DFT results

| formula | case | theory | remark | instantaneous separation r between the projectile and its nearest neighbour at 42.8 fs [angstrom] | instantaneous separation r between the projectile and its nearest neighbour at 66.8 fs [angstrom] | instantaneous separation r between the projectile and its nearest neighbour at 84.8 fs [angstrom] | instantaneous separation r between the projectile and its nearest neighbour at 101.3 fs [angstrom] | instantaneous separation r between the projectile and its nearest neighbour at 117.8 fs [angstrom] | instantaneous separation r between the projectile and its nearest neighbour at 134.3 fs [angstrom] |
|---|---|---|---|---|---|---|---|---|---|
| F- and NH-bearing β-Si3N4(0001) (6.0 and 6.0 per nm² respectively) | one impact of a neutral 25 eV Ar atom, θ = 0°, impact point 0.1 Å from the uppermost Si atom, impact parameter 0.93 Å to an F at +1.1 Å and 0.10 Å to an Si at −0.1 Å relative to the top, Ts = 0 K, depth positive below the highest host atom, negative above | r²SCAN molecular dynamics | one trajectory, not a mean | 1.98 | 2.28 | 2.81 | 2.83 | 3.28 | 3.62 |